r2SCAN+rVV10//rev-vdW-DF2 gives the reaction 2 AlH3(N(CH3)3)(g) + MoI4(g) → Mo(s) + 2 AlHI2(g) + 2 N(CH3)3(g) + 2 H2(g) (remark: this method missed its lab check, putting depositions too far uphill) a reaction energy without zero-point or thermal corrections of -1.49 eV, a ΔG at 200 °C with each gas at 1 bar of -3.55 eV, a ΔG at 300 °C with each gas at 1 bar of -3.94 eV and a ΔG at 400 °C with each gas at 1 bar of -4.33 eV. RPBE//rev-vdW-DF2 predicts that the reaction Ru(acac)3(g) + 3/4 AlH3(N(CH3)3)(g) → Ru(s) + 3/4 AlH3(g) + Hacac(g) + 19/4 C2H4(g) + 2 CO2(g) + 3/4 HCN(g) (Hacac: acetylacetone (enol), acac: acetylacetonate) (remark: this method missed its lab check, putting depositions too far uphill) has a reaction energy without zero-point or thermal corrections of 2.55 eV, a ΔG at 200 °C with each gas at 1 bar of -3.75 eV, a ΔG at 300 °C with each gas at 1 bar of -4.93 eV and a ΔG at 400 °C with each gas at 1 bar of -6.09 eV. RPBE//rev-vdW-DF2 predicts that the reaction Rh(cod)Cp(g) + 13/2 N2H4(g) → Rh(s) + 13 HCN(g) + 15 H2(g) (cod: 1,5-cyclooctadiene) (remark: this method missed its lab check, putting depositions too far uphill) has a reaction energy without zero-point or thermal corrections of 12.69 eV, a ΔG at 200 °C with each gas at 1 bar of -5.44 eV, a ΔG at 300 °C with each gas at 1 bar of -8.36 eV and a ΔG at 400 °C with each gas at 1 bar of -11.32 eV.